{"compound": "a-Ga-Zn-O (cation ratio Ga:Zn = 1:5)", "system": "O atom (neighbours Ga at 1.90 Å (which has 4 O), Zn at 2.00 Å (4 O), Zn at 2.03 Å (4 O), Zn at 2.12 Å (4 O)), defect-free quenched configuration #5, spectral broadening 1 eV, measured ZnO peak used as the energy calibration standard", "method": "LAK with a full core hole on r²SCAN geometries", "remark": "not checked against measurements; a learned potential made the glass", "O K-edge absorption intensity at the top of peak 1 of 2 (as a cross section) [Mb]": 1.38, "absolute height of the 2nd of 2 peaks in the oxygen K-edge absorption spectrum [Mb]": 0.48}
{"compound": "α-quartz SiO₂(0001) (9.7 geminal silanols nm⁻²)", "system": "reaction O-H* + AlMe3 → O-AlMe2* + CH4 (first ligand exchange), 1.44 nm² supercell", "method": "transition-state theory on rev-vdW-DF2//r²SCAN+rVV10", "remark": "r2SCAN+rVV10 missed its lab check on barriers", "decadic logarithm of the rate per available site in 1/s, from the gas phase over the barrier, at 1 Torr and 100 °C": 3.6, "decadic logarithm of the rate per available site in 1/s, from the gas phase over the barrier, at 1 Torr and 200 °C": 2.6, "decadic logarithm of the rate per available site in 1/s, from the gas phase over the barrier, at 1 Torr and 300 °C": 2.0, "decadic logarithm of the rate per available site in 1/s, from the gas phase over the barrier, at 1 Torr and 400 °C": 1.6, "log10(k/s⁻¹) from the adsorbed state at 100 °C": 6.7, "log10(k/s⁻¹) from the adsorbed state at 200 °C": 7.9}
{"compound": "HfN", "space_group": "Fm-3m", "system": "He trapped at a vacancy of N", "method": "PBEsol on rescaled r²SCAN geometries", "remark": "not checked against measurements", "log10 of the vacancy concentration per host atom required to trap 50% of the He at 100 °C": -12.6, "log10 of the vacancy concentration per host atom required to trap 50% of the He at 400 °C": -7.5, "log10 of the vacancy concentration per host atom required to trap 50% of the He at 800 °C": -5.2}
{"compound": "Y/Nb co-substituted Pca2₁ HfO₂ (Y on 6.25% of cation sites, Nb on 6.25% of cation sites)", "system": "(001) film, -2% biaxial strain, one Hf₂₈Y₂Nb₂O₆₄ SQS, lowest-barrier unconstrained switching path found, 32 f.u.", "method": "DFT-PBEsol", "remark": "not checked against measurements; the path passes a structure below both polar states", "polarization reversal barrier [meV per formula unit]": 29.1}
{"compound": "Hf₀.₅Zr₀.₅O₂ in the orthorhombic Pbcn structure with 12.5% Ti substitution on the cation sublattice", "system": "in-plane lattice fixed to the polar phase's (001) plane at 0% biaxial strain, most stable orientation of this phase, one Hf₁₄Zr₁₄Ti₄O₆₄ special quasirandom structure", "method": "DFT-r2SCAN", "remark": "not checked against measurements", "calculated energy band gap (counting any defect levels) [eV]": 3.55}
{"compound": "ordered Hf₀.₅Zr₀.₅O₂", "space_group": "No. 7", "system": "substitutional Mn on the Hf site (Mn_Hf), polar orthorhombic phase, Hf and Zr in alternate (001) planes, charge -2, spin 5/2, about C1 symmetry, nucleus: Hf with 7 O at 2.05 to 2.28 Å, 3.69 Å from the atom with the most spin", "method": "DD-PBE0 on HSE06 geometries", "remark": "hardly checked against measurements for such a metal; the isotropic part lacks core polarization", "A_iso(¹⁷⁷Hf) [MHz]": 0.75, "dipolar ¹⁷⁷Hf hyperfine coupling constant T (A∥ = a_iso + 2T) [MHz]": 0.09}
{"compound": "an adatom of Mn on free-standing monolayer 2H-MoS2", "method": "rev-vdW-DF2", "most stable charge state for E_F at midgap [e]": 1}
{"compound": "O_i near the SiO₂/4H-SiC interface on the polar c-plane faces", "system": "3.9 Å into the amorphous SiO2 from interface 2, the C face, (000-1), of 4H-SiC against SiO2, bonded to 2 Si at charge 0, bonded to 2 Si at charge -2, Fermi level at the VBM of 4H-SiC, against O2 molecules", "method": "HISS", "remark": "one site in one model; its rebonding leaves an atom further out short of a bond; the defect moves or rebonds away from this site; not checked against measurements", "defect formation energy in charge state 0 [eV]": 1.89, "defect formation energy in charge state -1 [eV]": 2.25}
{"compound": "Sc substituting for one Si atom in the top layer of the Co/Si-terminated CoSi₂(110) surface", "method": "BEEF-vdW on rescaled rev-vdW-DF2 geometries", "remark": "the same calculation in rev-vdW-DF2 missed its lab check on pure metals", "ΔE_sub (Sc from Sc(s), Si to Si(s)) [eV]": -0.67, "segregation energy E_seg with respect to the same type of site at a depth of 3.8 Å (negative if this site is favoured) [eV]": -0.90}
{"compound": "formation of MoO(SiClF₂)Cl₂ from MoOCl₃ and SiF₂ via gas-phase insertion", "method": "PW6B95-D3(BJ)//ωB97X-D3(BJ)", "remark": "the same calculation in ωB97M-V missed its lab check on transition metals' reaction enthalpies", "reaction enthalpy ΔH_r (298 K) [kJ mol⁻¹]": -161.1}
{"compound": "TiSi", "space_group": "No. 62", "system": "disorder due to antisite defects, S = 0.75 on a scale from 0 (random) to 1 (ordered), ferromagnetic start, static atoms, directional average, majority and minority spin currents in parallel", "method": "LDA + Kubo-Greenwood on PBEsol geometries", "remark": "not checked against measurements; spin mixing could raise it; may be somewhat high, as the method gives the perfect crystal a resistivity too; the host has few or slow carriers, so it may be off severalfold; the lattice partly rebuilt itself on relaxing; a cell changed shape, which a film might not allow; relaxed without spin", "ρ_res [μΩ-cm]": 185}
{"compound": "reconstructed bare monoclinic HfO₂(001) with O then replaced by S at 8.5 per nm²", "system": "recoil ejection of Hf from the surface, outward normal recoil of Hf (2 Hf-O, 4 Hf-S surface bonds, depth 1.38 Å below the top atom), cell area 1.06 nm², 0 K", "method": "DFT-r2SCAN", "remark": "on a coarse k-mesh that may miss the band edges", "calculated energy gap of the slab prior to the recoil event [eV]": 2.51}
{"compound": "amorphous In-Zn oxide (In:Zn = 2:1)", "system": "In atom (with a share of the trapped electrons; neighbours O at 2.14, 2.15, 2.18 and 2.39 Å; nearest metal In at 2.98 Å; 2.41 Å from the defect) at interstitial H (charge -1; as a hydroxyl; nearest metals In at 2.4 Å, In at 2.5 Å, Zn at 2.6 Å, In at 2.7 Å and In at 2.8 Å)", "method": "DFT-r2SCAN", "remark": "such values missed their lab check, which had only other elements; a learned potential made the glass; it may ionize in a larger cell; metals trap two of the electrons, and in HSE06 such forms are almost never as stable as charge +1; includes a lasting rearrangement of the glass; the sign means little, as η is near 1", "¹¹⁵In quadrupolar coupling constant C_Q [MHz]": -174, "quadrupolar asymmetry": 0.97}
{"compound": "hydrogen interstitial defect in amorphous In-Ga-Zn oxide of metal composition In:Ga:Zn = 3:1:2", "system": "structure 7, 168 atoms per cell", "method": "HISS + transition-state theory with r²SCAN prefactors", "remark": "a learned potential made the glass; the activation energy is too high, to judge by measurements", "log10 of the defect diffusivity in cm²/s, charge +1, 100 °C": -19.3, "log10 of the defect diffusivity in cm²/s, charge +1, 200 °C": -15.4, "log10 of the defect diffusivity in cm²/s, charge +1, 300 °C": -12.8, "log10 of the defect diffusivity in cm²/s, charge +1, 400 °C": -11.0}
{"compound": "individual nickel atom adsorbed on the (111) surface of copper under an equibiaxial compressive strain of 3%", "method": "r²SCAN+rVV10", "remark": "functionals disagree on its spin", "nearest-neighbor Cu distance at the saddle point of the minimum-barrier hop [Å]": 2.29, "height h at the TS of the most favorable hop, above the top atom of the clean surface [Å]": 1.80, "atoms-in-molecules (AIM) charge at the saddle point of the minimum-barrier hop [e]": 0.14, "size of the adatom's Hirshfeld spin moment at the activated state of the easiest hop [μ_B]": 1.06}
{"compound": "one monolayer of Pb₂STe in the SnS structure type, oriented with Pb,S above and Pb,Te below", "system": "lowest form kept from a search in a 2×2 cell, on the polar form's lattice, space group Cmm2", "method": "r²SCAN+rVV10", "remark": "not checked against measurements; only roughly relaxed, and may have returned to the polar or another known form", "E − E_polar [meV per 4-atom cell]": -6.00, "unsigned electrostatic potential step across it [V]": 0.23, "thickness measured from the bottom atomic plane to the top atomic plane [Å]": 3.00}